Simulation summary

Q: What does GGA-PBEsol give for CdHgZn₆Te₈ [Cm, #8]?
A: The atomic volume is 29.5 A^3/atom.